{"compound": "La2Pt7In12", "space_group": "P-6", "method": "r²SCAN+rVV10", "crystal density [g/cm3]": 11.28, "E_hull (compound itself excluded from the hull) [meV atom⁻¹]": 35, "crystal binding energy relative to isolated atoms [eV/atom]": 4.66, "density of states at the Fermi level [per eV per atom]": 0.39}
{"compound": "Nd3Ni6Ga2", "space_group": "Im-3m", "method": "r2SCAN", "crystal density [g/cm3]": 8.44, "E_hull (compound itself excluded from the hull) [meV atom⁻¹]": 16, "density of states at the Fermi level [per eV per atom]": 0.74}
{"compound": "Na2Zn2S3", "space_group": "C2/c", "method": "r²SCAN+rVV10", "crystal density [g/cm3]": 3.24, "E_hull (compound itself excluded from the hull) [meV atom⁻¹]": 6, "crystal binding energy relative to isolated atoms [eV/atom]": 3.24}
{"compound": "Zn2SiO4 phase III", "method": "r²SCAN+rVV10", "crystal density [g/cm3]": 4.33, "E_hull (compound itself excluded from the hull) [meV atom⁻¹]": 14, "crystal binding energy relative to isolated atoms [eV/atom]": 5.07, "expt.": "Zn2SiO4 (willemite, R-3): density 4 g/cm³ (specific gravity)"}
{"compound": "K2C2O4", "space_group": "Pbam", "method": "r²SCAN+rVV10", "crystal density [g/cm3]": 2.50, "E_hull (compound itself excluded from the hull) [meV atom⁻¹]": 33, "crystal binding energy relative to isolated atoms [eV/atom]": 5.28}
{"compound": "Ce2CoSb4", "space_group": "P-4m2", "method": "r²SCAN+rVV10", "crystal density [g/cm3]": 7.48, "E_hull (compound itself excluded from the hull) [meV atom⁻¹]": 40, "crystal binding energy relative to isolated atoms [eV/atom]": 4.35, "density of states at the Fermi level [per eV per atom]": 0.76}
{"compound": "Sn3Te4", "space_group": "R-3m", "method": "r²SCAN+rVV10", "crystal density [g/cm3]": 6.41, "E_hull (compound itself excluded from the hull) [meV atom⁻¹]": -2, "crystal binding energy relative to isolated atoms [eV/atom]": 3.13, "density of states at the Fermi level [per eV per atom]": 0.56}
{"compound": "Rh7Ga", "space_group": "Fm-3m", "method": "r2SCAN", "crystal density [g/cm3]": 11.95, "E_hull (compound itself excluded from the hull) [meV atom⁻¹]": 2, "crystal binding energy relative to isolated atoms [eV/atom]": 5.30, "density of states at the Fermi level [per eV per atom]": 0.91}
{"compound": "Zr8O2N3", "space_group": "R-3m", "method": "r2SCAN", "crystal density [g/cm3]": 6.91, "E_hull (compound itself excluded from the hull) [meV atom⁻¹]": 106, "crystal binding energy relative to isolated atoms [eV/atom]": 6.79, "density of states at the Fermi level [per eV per atom]": 0.46}
{"compound": "ScSn7O16", "space_group": "Immm", "method": "r²SCANh", "crystal density [g/cm3]": 6.50, "E_hull (compound itself excluded from the hull) [meV atom⁻¹]": 81}
{"compound": "La4Ga2Sn5", "space_group": "P2/m", "method": "r2SCAN", "crystal density [g/cm3]": 6.81, "E_hull (compound itself excluded from the hull) [meV atom⁻¹]": 10, "crystal binding energy relative to isolated atoms [eV/atom]": 4.24, "density of states at the Fermi level [per eV per atom]": 0.30}
{"compound": "La3Ni3Zn", "space_group": "Cmcm", "method": "r2SCAN", "crystal density [g/cm3]": 7.43, "E_hull (compound itself excluded from the hull) [meV atom⁻¹]": 0, "crystal binding energy relative to isolated atoms [eV/atom]": 4.19, "density of states at the Fermi level [per eV per atom]": 0.74}
{"compound": "BaCaGa4O8", "space_group": "Imm2", "method": "r2SCAN", "crystal density [g/cm3]": 4.97, "E_hull (compound itself excluded from the hull) [meV atom⁻¹]": -9, "crystal binding energy relative to isolated atoms [eV/atom]": 5.20}
{"compound": "LiMgZr", "space_group": "P-3m1", "method": "r2SCAN", "crystal density [g/cm3]": 2.98, "E_hull (compound itself excluded from the hull) [meV atom⁻¹]": 72, "crystal binding energy relative to isolated atoms [eV/atom]": 2.96, "density of states at the Fermi level [per eV per atom]": 0.74}
{"compound": "V3GeC", "space_group": "Cmcm", "method": "PBEsol", "crystal density [g/cm3]": 6.74, "E_hull (compound itself excluded from the hull) [meV atom⁻¹]": -8, "density of states at the Fermi level [per eV per atom]": 0.61}
{"compound": "RaCa2Pt", "space_group": "Cmcm", "method": "r²SCAN+rVV10", "crystal density [g/cm3]": 5.87, "E_hull (compound itself excluded from the hull) [meV atom⁻¹]": 83, "crystal binding energy relative to isolated atoms [eV/atom]": 3.57, "density of states at the Fermi level [per eV per atom]": 0.52}
{"compound": "Y2FeAl3", "space_group": "R-3m", "method": "r2SCAN", "crystal density [g/cm3]": 4.48, "E_hull (compound itself excluded from the hull) [meV atom⁻¹]": 23, "crystal binding energy relative to isolated atoms [eV/atom]": 4.38, "density of states at the Fermi level [per eV per atom]": 0.65}
{"compound": "Nb18Si6C5S", "space_group": "C2/m", "system": "spin polarization neglected", "method": "r2SCAN", "crystal density [g/cm3]": 7.25, "crystal binding energy relative to isolated atoms [eV/atom]": 6.85, "density of states at the Fermi level [per eV per atom]": 0.415}
{"compound": "CuVO2", "space_group": "R-3m", "method": "r2SCAN", "crystal density [g/cm3]": 5.60, "crystal binding energy relative to isolated atoms [eV/atom]": 5.42}
{"compound": "TaRhGa", "space_group": "P-62m", "method": "r2SCAN", "crystal density [g/cm3]": 12.87, "E_hull (compound itself excluded from the hull) [meV atom⁻¹]": 27, "crystal binding energy relative to isolated atoms [eV/atom]": 5.99, "density of states at the Fermi level [per eV per atom]": 0.49}
{"compound": "Lu2Re3Si5", "space_group": "P4/mnc", "method": "r2SCAN", "crystal density [g/cm3]": 10.83, "E_hull (compound itself excluded from the hull) [meV atom⁻¹]": -5, "crystal binding energy relative to isolated atoms [eV/atom]": 6.05, "density of states at the Fermi level [per eV per atom]": 0.36}
{"compound": "Hf15SiO32", "space_group": "Im-3m", "method": "r2SCAN", "crystal density [g/cm3]": 10.61, "E_hull (compound itself excluded from the hull) [meV atom⁻¹]": 191}
{"compound": "MnFeAl", "space_group": "P4/nmm", "method": "r2SCAN", "crystal density [g/cm3]": 5.70, "E_hull (compound itself excluded from the hull) [meV atom⁻¹]": 45, "crystal binding energy relative to isolated atoms [eV/atom]": 4.02, "density of states at the Fermi level [per eV per atom]": 0.51}
{"compound": "ErTaC2", "space_group": "R-3m", "method": "r2SCAN", "crystal density [g/cm3]": 12.03, "E_hull (compound itself excluded from the hull) [meV atom⁻¹]": -67, "density of states at the Fermi level [per eV per atom]": 0.14}